Calculated properties

Formula, Space group, Case, measured, Functional, Remark, net magnetization [μB/atom]
ZrCrN2, "P-3m1, No. 164", on the lattice of ZrMoN2, -, HSEsol, -, 0.66
CoMnCTe, "Pmn2_1, No. 31", -, -, r²SCAN, -, 0.63
bismuth ferrite, "R3m, No. 160", at 4 GPa, "BiFeO3 (perovskite): saturation moment per atom = 0.01 μB (in a saturating field, 5 K, weak ferromagnetism of canted antiferromagnet, epitaxial film, SQUID magnetometry)", GGA-PBEsol, -, 0.54
MnV2O6, C2/m, at 12 GPa, -, LDA, -, 0.53
La2CrO4, "I4/mmm, No. 139", -, -, AM05, -, 0.35
Mn3Fe3GaGe, "P4mm, No. 99", +2.25% biaxial strain in the (001) plane, -, WC, -, 1.55
stannite-type CFTSe, -, +0.5% biaxial strain in the (001) plane, -, HSE03, -, 0.00
Ta3Co8Al, "R3m, No. 160", on the lattice of Ta3Ru8Al, -, GGA-PBEsol, -, 0.53
Fe2Co3PtNi6, Pm, -, -, GGA-PBEsol, -, 1.18
MnFePd6, "P4/mmm, No. 123", -, -, optB86b-vdW, -, 1.07
FeNiO3, "R-3, No. 148", -, -, GGA-PBE, -, 0.00
ErPt2Si2, "I4/mmm, No. 139", -, -, GGA-PBEsol, -, 0.50
SrNiGa3, Cmcm, -, -, GGA-PBE, -, 0.00
CaTiCd4Sb4, "P2/m, No. 10", -, -, rSCAN, -, 0.19
La2RuAlO6, "P4/mmm, No. 123", -, -, GGA-PBE, -, 0.08
Li2VCrO4, "C2/c, No. 15", -, -, PBE+U, -, 0.62
CaHoPd2, Fm-3m, -, -, GGA-PBE, not the ground state, 0.91
Li2FeP2S6, P312, +1.5% biaxial strain in the (0001) plane, -, GGA-PBEsol, -, 0.36
CdFePBr, -, sheet, -, LDA, not the ground state, 0.77
manganese bismuth, "P6_3/mmc, No. 194", spins ferromagnetic, "MnBi (NiAs type, low-temperature phase, P63/mmc): saturation moment per atom = 1.92 μB", GGA-PBE, -, 1.75
Mn2ReCSn, "P4/mmm, No. 123", "+1% biaxial strain in the (001) plane, other dimensions held", -, PW91, -, 0.62